1. Al$_5$As$_3$Se$_3$ (No. 25), at 1.5 GPa: r²SCAN harmonic mean of the directional hole effective masses 0.931 m_e
2. carbon dioxide (CO$_2$) (No. 60): HLE17 (remark: doubtful) harmonic mean of the directional hole effective masses 4.643 m_e
3. SeOCl$_2$ (No. 29): TASK harmonic mean of the directional hole effective masses 2.948 m_e
4. InAl$_2$P$_2$As (No. 44): GGA-PBEsol harmonic mean of the directional hole effective masses 0.250 m_e
5. beta-beryllium monoxide, -3% uniaxial strain along [100], other dimensions held: GLLB-SC harmonic mean of the directional hole effective masses 2.363 m_e
6. carbon bisulfide (CS$_2$) (No. 136), at 1.5 GPa: HSE (remark: doubtful) harmonic mean of the directional hole effective masses 0.769 m_e
7. NaBaZnSb (No. 216), on the lattice of NaBaHgSb: HSE (remark: doubtful) harmonic mean of the directional hole effective masses 0.683 m_e
8. C$_{16}$H$_{48}$Ge$_4$Al$_2$P$_2$ (No. 2): SOGGA (remark: doubtful) harmonic mean of the directional hole effective masses 3.431 m_e